Computed values

Crystal, Case, Method, Remark, Result
"a-InGaZnO4 (low density, 5.53 g/cc)", "O atom (neighbours Ga at 1.79 Å (which has 4 O), Ga at 1.85 Å (5 O), Zn at 1.98 Å (4 O)), defect-free, quenched sample 8, 1 eV broadening, energy scale calibrated to ZnO's measured peak", r2SCAN with a full core hole, such values missed their lab check; a learned potential made the glass, onset of the O K-edge absorption (where the cross-section reaches 0.25 Mb) 532.74 eV; centroid of the O K-edge absorption (over 528 to 548 eV) 538.85 eV; peak energy of the O K-edge absorption (1st of 3 peaks) 534.7 eV; peak energy of the O K-edge absorption (2nd of 3 peaks) 536.3 eV; peak energy of the O K-edge absorption (3rd of 3 peaks) 544.2 eV
non-crystalline In-Ga oxide of metal composition In:Ga = 2:1, "O atom (neighbours Ga at 1.89 Å (which has 4 O), In at 2.11 Å (5 O), In at 2.21 Å (6 O), In at 2.41 Å (6 O)), defect-free, quenched sample 3, 1 eV broadening, energy scale calibrated to ZnO's measured peak", r2SCAN with half a core hole, such values missed their lab check; a learned potential made the glass, onset of the O K-edge absorption (where the cross-section reaches 0.25 Mb) 531.30 eV; centroid of the O K-edge absorption (over 528 to 548 eV) 538.79 eV; peak energy of the O K-edge absorption (1st of 3 peaks) 533.5 eV; peak energy of the O K-edge absorption (2nd of 3 peaks) 539.1 eV; peak energy of the O K-edge absorption (3rd of 3 peaks) 540.3 eV
non-crystalline Ga-Zn oxide of metal composition Ga:Zn = 1:1, "O atom (neighbours Zn at 1.89 Å (which has 4 O), Zn at 1.91 Å (4 O), Zn at 2.01 Å (4 O), Zn at 2.03 Å (4 O)), defect-free, quenched sample 3, 1 eV broadening, energy scale calibrated to ZnO's measured peak", LAK with a full core hole on r2SCAN geometries, such values missed their lab check; a learned potential made the glass, onset of the O K-edge absorption (where the cross-section reaches 0.25 Mb) 531.92 eV; centroid of the O K-edge absorption (over 528 to 548 eV) 538.61 eV; peak energy of the O K-edge absorption (1st of 2 peaks) 534.0 eV; peak energy of the O K-edge absorption (2nd of 2 peaks) 536.7 eV
amorphous phase of In-Ga-Zn-O with 2:3:1 cation stoichiometry, "O atom (neighbours Ga at 1.94 Å (which has 5 O), Ga at 1.95 Å (5 O), Ga at 2.15 Å (5 O), In at 2.18 Å (5 O); 2.49 Å from the defect) at an O vacancy (charge 0; the missing O was bonded to 1 In and 2 Ga; nearest metals Ga at 1.5 Å, Ga at 1.5 Å, In at 2.3 Å, Ga at 2.7 Å and Ga at 3.5 Å), 1 eV broadening, energy scale calibrated to ZnO's measured peak", r2SCAN with a full core hole, such values missed their lab check; a learned potential made the glass, onset of the O K-edge absorption (where the cross-section reaches 0.25 Mb) 532.25 eV; centroid of the O K-edge absorption (over 528 to 548 eV) 538.87 eV; peak energy of the O K-edge absorption (1st of 2 peaks) 535.0 eV; peak energy of the O K-edge absorption (2nd of 2 peaks) 540.8 eV